First-principles data

ZnAl$_{3}$ [I4/mmm] | DFT (LDA) | atomic volume: 15 Å³/atom
CaMgAu$_{2}$Sn [I$\bar{4}$m2] | DFT-PBEsol | bulk modulus B: 71 GPa